1. AgTi(PO4)2 (space group C2/m): DFT-r2SCAN volume 12.3 Å³ per atom
2. lithium hexafluoromanganate(IV) (space group P4_2/mnm): r²SCANh largest atomic moment 2.48 μB, magnetisation 0.39 T, lead of parallel spins over the best other order 0.0 meV per magnetic atom